With PBEsol, we obtain for the band of the Ge-Cl stretch of Cl bonded to Ge (one mode per cell) at the reacting site before the step H(g) + Cl* → HCl(g) (at a surface Ge atom next to Ge) on Si(001)-(2×1):Cl surface (2.4 nm² cell) a mean length of the stretching bonds of 2.162 Å. With rev-vdW-DF2, we obtain for the band of the N-C stretch of CH3 bonded to N (mixed with the C-C stretch of CH3 bonded to C; the lower in wavenumber of 2 such; one mode per cell) at the reacting site after the step N-H* + Hf(NEtMe)4 → N-Hf(NEtMe)3* + HNEtMe on α-cristobalite SiO2(101) with 4.9 NH2 per nm² (1.6 nm² cell) (remark: one of several forms of this termination; the product may have lower forms) a mean length of the stretching bonds of 1.459 Å. With r2SCAN+rVV10, we obtain for the band of the symmetric N-H stretch of weakly hydrogen-bonded NH2 bonded to Si (2 modes per cell) at the reacting site after the step Mo(CO)6 → Mo(CO)5* + CO on β-Si3N4(0001) with NH2 and NH coverages of 6.0 and 6.0 nm⁻² (1.5 nm² cell) (remark: the product may have lower forms) a mean length of the stretching bonds of 1.010 Å, a Cartesian force constant between the bond's two atoms (along the bond) of 42.3 eV/Å² and a hydrogen-bond length from H to N or O of 2.30 Å.